Calculated properties

Task: estimate the r2SCAN with HSE06 band edges result for oxygen-site phosphorus (P_O) in B1 magnesium monoxide (remark: an unsure finite-size correction; the host's gap may be too narrow; this method missed its lab check).
Answer: ε(5+/3+) − E_v 1.60 eV, E_c − ε(5+/3+) 4.94 eV, ε(3+/+) − E_v 1.91 eV and E_c − ε(3+/+) 4.63 eV

Task: estimate the r2SCAN+rVV10 result for the Cl_Se + V_Se pair on opposite faces of a free-standing 2H-WSe2 monolayer (remark: such values missed their lab check).
Answer: ε(+/0) − E_v 0.58 eV, donor ionization energy (+/0) 1.12 eV, Fermi-level position of the +1/0 charge-state transition, with the vacuum level as zero -4.76 eV, acceptor ionization energy (0/-) 1.55 eV, E_c − ε(0/-) 0.16 eV and Fermi-level position of the 0/-1 charge-state transition, with the vacuum level as zero -3.80 eV

Task: estimate the DD-r2SCAN result for interstitial carbon (C_i) in baddeleyite-type hafnium(IV) oxide (total magnetic moment 1 μB for q = +1 and 0 μB for q = 0).
Answer: ε(+/0) − E_v 4.20 eV and donor ionization energy (+/0) 2.38 eV

Task: estimate the HSE06 + a hydrogenic model with r2SCAN's band mass result for zinc-site erbium (Er_Zn) in ordered inverse spinel dizinc stannate in P4122 (at the 4c position, 4 × O at ⟨d⟩ = 1.99 Å) (remark: the host's gap may be too narrow; this method missed its lab check; 4f levels left out).
Answer: ε(+/0) − E_v 3.30 eV and donor ionization energy (+/0) 0.03 eV

Q: What does r2SCAN+rVV10 give for substitutional Nb–S vacancy complex, with Nb at the Mo site, in freestanding monolayer 2H-MoS2 (remark: such values missed their lab check)?
A: The ε(+/0) − E_v is -0.27 eV, the donor ionization energy (+/0) is 2.04 eV, the Fermi-level position of the +1/0 charge-state transition, with the vacuum level as zero is -6.43 eV, the acceptor ionization energy (0/-) is 0.66 eV, the E_c − ε(0/-) is 1.11 eV and the Fermi-level position of the 0/-1 charge-state transition, with the vacuum level as zero is -5.50 eV.

Q: What does rev-vdW-DF2 give for Hf_Mo in free-standing monolayer 2H-MoSe2 (remark: such values missed their lab check)?
A: The ε(-/2-) − E_v is 1.32 eV, the E_c − ε(-/2-) is 0.17 eV and the Fermi-level position of the -1/-2 charge-state transition, with the vacuum level as zero is -4.21 eV.

Q: What does hybrid DFT (HSE06) give for aluminum-site tantalum (Ta_Al) in zinc-blende aluminium arsenide in F-43m (remark: spin-orbit coupling matters here, and is left out; less sure for a partly filled d or f shell)?
A: The ε(2+/+) − E_v is 0.44 eV, the E_c − ε(2+/+) is 1.65 eV, the ε(+/0) − E_v is 1.02 eV and the donor ionization energy (+/0) is 1.07 eV.

Q: What does rev-vdW-DF2 give for a vacancy of S in free-standing monolayer GeS (puckered) (remark: such values missed their lab check)?
A: The acceptor ionization energy (0/-) is 1.61 eV, the E_c − ε(0/-) is 0.04 eV and the Fermi-level position of the 0/-1 charge-state transition, with the vacuum level as zero is -3.54 eV.

Task: estimate the DFT (r2SCAN) result for zirconium-site indium (In_Zr) in monoclinic zirconium(IV) oxide (total magnetic moment 1 μB for q = 0 and 0 μB for q = -1) (remark: the same atoms are lower as another defect; depends on the cell's size; the host itself traps this carrier about as well; this method missed its lab check).
Answer: acceptor ionization energy (0/-) 0.08 eV and E_c − ε(0/-) 4.08 eV

Task: estimate the G₀W₀@r2SCAN + r2SCAN relaxation energies result for silicon-site titanium (Ti_Si) in alpha-trisilicon tetranitride in P31c (at the 6c position, 4 × N at ⟨d⟩ = 1.74 Å) (remark: less sure for a partly filled d or f shell; may be too deep; the host's gap may be too narrow; not converged with the cell's size; not checked against measurements).
Answer: acceptor ionization energy (0/-) 4.32 eV

Task: estimate the hybrid DFT (HSE06) result for interstitial N in trigonal Te in P3121 (remark: an unsure finite-size correction; a lower state may be missing; spin-orbit coupling matters here, and is left out; this method missed its lab check).
Answer: acceptor ionization energy (0/-) 0.27 eV and E_c − ε(0/-) 0.45 eV

Task: estimate the DD-r2SCAN result for the boron-fluorine pair (B_C–F_i) in 4H-carborundum (lowest formation energy configuration for each q) (remark: not checked against measurements).
Answer: ε(2+/+) − E_v 0.47 eV, pressure coefficient of the (+2/+1) transition level relative to the valence band maximum 2 meV/GPa and pressure coefficient of E_C − ε(+2/+1) 1 meV/GPa

Q: What does r2SCAN with HSE06 band edges give for silicon-site arsenic (As_Si) in sinoite (disilicon dinitride oxide) (remark: an unsure finite-size correction; the host's gap may be too narrow; this method missed its lab check)?
A: The ε(-/3-) − E_v is 5.63 eV and the E_c − ε(-/3-) is 0.98 eV.

Task: estimate the hybrid DFT (HSE06) result for gallium-site chromium (Cr_Ga) in IGZO in R3m (remark: less sure for a partly filled d or f shell; the host's gap may be too narrow; this method missed its lab check).
Answer: ε(+/0) − E_v 1.59 eV and donor ionization energy (+/0) 1.44 eV

Q: What does DFT (r2SCAN) give for interstitial iridium (Ir_i) in diamond cubic elemental silicon (lowest formation energy configuration for each q) (remark: the spin is unsure)?
A: The ε(+/0) − E_v is 0.09 eV, the pressure coefficient of the (+1/0) transition level relative to the valence band maximum is -12 meV/GPa and the pressure coefficient of E_C − ε(+1/0) is -6 meV/GPa.
Experimentally, Si (Fd-3m) has a defect level below the conduction band of 0.16 eV (for Ir, donor, interstitial, tentative assignment).

Task: estimate the DFT (r2SCAN) result for As on N's site next to As on N's site in wurtzite GaN in P63mc (in its lowest form at each charge) (remark: not checked against measurements).
Answer: ε(2+/+) − E_v 0.56 eV, pressure coefficient of the (+2/+1) transition level relative to the valence band maximum 5 meV/GPa and pressure coefficient of E_C − ε(+2/+1) 31 meV/GPa

Task: estimate the r2SCAN+rVV10 + SOC result for a vacancy of Hf in free-standing monolayer 1T-HfSe2 (remark: one charge is never the lowest in HSE06 (negative U); such values missed their lab check).
Answer: acceptor ionization energy (0/-) 0.56 eV, E_c − ε(0/-) 0.23 eV, Fermi-level position of the 0/-1 charge-state transition, with the vacuum level as zero -5.16 eV, ε(-/2-) − E_v 0.48 eV, E_c − ε(-/2-) 0.30 eV and Fermi-level position of the -1/-2 charge-state transition, with the vacuum level as zero -5.24 eV

Task: estimate the DD-r2SCAN result for a vacancy of Al in θ-Al2O3 in C2/m (in its lowest form at each charge) (remark: a doubtful state; not checked against measurements).
Answer: ε(2-/3-) − E_v 3.79 eV, pressure coefficient of the (-2/-3) transition level relative to the valence band maximum 5 meV/GPa and pressure coefficient of E_C − ε(-2/-3) 41 meV/GPa

Task: estimate the hybrid DFT (HSE06) result for I_Te in free-standing monolayer 2H-MoTe2 (remark: such values missed their lab check).
Answer: ε(+/0) − E_v 0.84 eV, donor ionization energy (+/0) 0.73 eV, Fermi-level position of the +1/0 charge-state transition, with the vacuum level as zero -4.38 eV, acceptor ionization energy (0/-) 1.41 eV, E_c − ε(0/-) 0.16 eV and Fermi-level position of the 0/-1 charge-state transition, with the vacuum level as zero -3.81 eV

Q: What does hybrid DFT (HSE06) give for Y_W in free-standing monolayer 2H-WS2 (remark: such values missed their lab check)?
A: The ε(+/0) − E_v is -0.04 eV, the donor ionization energy (+/0) is 2.40 eV, the Fermi-level position of the +1/0 charge-state transition, with the vacuum level as zero is -6.16 eV, the acceptor ionization energy (0/-) is 0.98 eV, the E_c − ε(0/-) is 1.38 eV and the Fermi-level position of the 0/-1 charge-state transition, with the vacuum level as zero is -5.13 eV.

Task: estimate the hybrid DFT (HSE06) result for interstitial platinum (Pt_i) in cubic diamond (carbon) (remark: a lower state may be missing; spin-orbit coupling matters here, and is left out; less sure for a partly filled d or f shell; a charge may not be stable; the host's gap may be too narrow; not converged with the cell's size; this method missed its lab check).
Answer: ε(-/2-) − E_v 5.01 eV and E_c − ε(-/2-) 0.28 eV

Task: estimate the r2SCAN+rVV10 result for S atom adsorbed on the surface of a freestanding 1T-HfS2 monolayer (remark: the carrier is lower when delocalised; one charge is never the lowest in HSE06 (negative U); such values missed their lab check).
Answer: acceptor ionization energy (0/-) 2.26 eV, E_c − ε(0/-) -0.64 eV, Fermi-level position of the 0/-1 charge-state transition, with the vacuum level as zero -4.45 eV, ε(-/2-) − E_v 1.26 eV, E_c − ε(-/2-) 0.37 eV and Fermi-level position of the -1/-2 charge-state transition, with the vacuum level as zero -5.45 eV

Q: What does DD-RSH-CAM give for boron-site phosphorus (P_B) in Al7BN8 in Cm (chemically ordered alloy)?
A: The ε(2+/0) − E_v is 3.94 eV, the E_c − ε(2+/0) is 1.98 eV, the ε(0/2-) − E_v is 4.59 eV and the E_c − ε(0/2-) is 1.32 eV.

Q: What does DFT (r2SCAN) give for O interstitial in amorphous In-Ga-Zn-O (In:Ga:Zn = 2:1:1) (site optimized at q = 0 to a peroxide unit, with In neighbors 2.25, 2.27 and 2.28 Å from one O and 2.15 and 2.59 Å from the other) (remark: a learned potential made the glass; not checked against measurements, and a related check on crystals missed; one site in one model)?
A: The ε(0/2-) − E_v is 0.29 eV.